DFT results

HSE06+BSE run on tetragonal AlZnBO₄ (space group I4̄, #82) finished: ground-state direct-exciton binding energy = 0.589 eV, lowest dipole-allowed exciton energy = 5.804 eV, refractive index n at 589 nm with electron-hole interaction = 1.777